SrMoNiP$_{2}$ in I$\bar{4}$m2, No. 119, neutral nickel self-interstitial, 25-site supercell by HSEsol => D(E) averaged from about 0.4 eV below to about 0.4 eV above E$_{F}$ 0.361 states/eV per atom
TiNb$_{2}$Mo$_{3}$ in P4/mmm, No. 123 by BEEF-vdW => D(E) averaged from about 0.2 eV below to about 0.2 eV above E$_{F}$ 1.118 states/eV per atom
MoFe$_{2}$Pt$_{3}$ in P4/mmm, No. 123 by PET-OMat-S (machine-learned potential) => K$_{0}$ 208 GPa
YPdGa2 in Cmcm, (010) surface, 10.0 Å film by DFT-r2SCAN => surface energy σ 1.2 J/m2
InGaO$_{2}$ in R$\bar{3}$m, No. 166, (11$\bar{2}$0) facet, 9.0 Å slab by DFT-HSE06 => conduction band minimum below the vacuum level 4.0 eV
KSnFI$_{2}$ in P2$_{1}$/m, No. 11, 2D slab, 2L by DFT (LDA) (remark: doubtful) => electron band mass 0.44 m_e
Sc$_{8}$C$_{2}$BiPb$_{3}$ in Amm2, No. 38 by PET-OMat-S (machine-learned potential) => S-wave velocity of the polycrystalline material 2.499 km s⁻¹, elastic Debye temperature θ$_{D}$ 295.2 K
MgZn$_{3}$S$_{2}$Se$_{2}$ in P3m1, No. 156, tellurium-for-sulfur substitution (site 2 of 4), 1/12 substitution by SG4 (remark: doubtful: it includes the strain energy of another functional's geometry) => substitution energy 0.8 eV
Cu$_{3}$PS$_{2}$Se$_{2}$ in Pmn2$_{1}$, No. 31, bismuth-for-selenium substitution (site 1 of 2), 1/8 substitution by DFT-HSE06 => calculated largest gap near E$_{F}$ 0.539 eV, calculated E$_{LUMO}$ − E$_{HOMO}$ 0.539 eV, total magnetization of the cell 1 μB, maximum local spin moment 0.300 μB
Ca2Pt4AuSn3 in P-4m2, neutral Ca-on-Sn antisite (5-fold site), 30-atom cell by DFT-r2SCAN => average outward displacement of the defect's nearest neighbors 0.154 Å, maximum atomic displacement in the host lattice 0.353 Å
Pt5Se7Te3 in Cm, sheet, 2 layers by DFT-r2SCAN (remark: doubtful) => conduction band minimum below the vacuum level 5.1 eV
Al$_{8}$P$_{7}$As in Amm2, No. 38, neutral phosphorus-site vacancy (site 2 of 5), 32-atom simulation cell, with respect to the elemental phases by DFT-r2SCAN => formation energy 4.7 eV